| crystal | symmetry | experiment | theory | result |
|---|---|---|---|---|
| monoclinic BaNNaNb2O5 | Cm | - | r2SCAN | density 5.42 g/cm³; energy above competing phases 49 meV/atom; cohesive energy 6.10 eV/atom |
| tetragonal Ag2CuZn3 | P4/mmm | - | r2SCAN | density 9.06 g/cm³; energy above competing phases 26 meV/atom; cohesive energy 2.39 eV/atom; states at Fermi level 0.24 per eV per atom |
| Cu2MgO4 | Pbcm | - | r2SCAN | density 5.25 g/cm³; energy above competing phases 12 meV/atom; cohesive energy 4.26 eV/atom |
| monoclinic NbTe3 | P2_1/m | - | vdW-DF3-opt2 | density 7.32 g/cm³; energy above competing phases 60 meV/atom; states at Fermi level 0.42 per eV per atom |
| trigonal In2Te | P-3m1 | In2Te (phase not stated): density = 6.47 g/cm³ | r²SCAN+rVV10 | density 5.75 g/cm³; energy above competing phases 81 meV/atom; cohesive energy 2.81 eV/atom; states at Fermi level 0.21 per eV per atom |
| monoclinic CdMgSb4 | C2 | - | r²SCAN+rVV10 | density 5.56 g/cm³; energy above competing phases 28 meV/atom; cohesive energy 2.52 eV/atom |
| TiGeO4 | Cmmm | - | r2SCAN | density 5.17 g/cm³; energy above competing phases 15 meV/atom; cohesive energy 5.88 eV/atom |
| orthorhombic AgCuTe4W | I222 | - | r2SCAN | density 6.59 g/cm³; energy above competing phases 41 meV/atom; cohesive energy 3.46 eV/atom |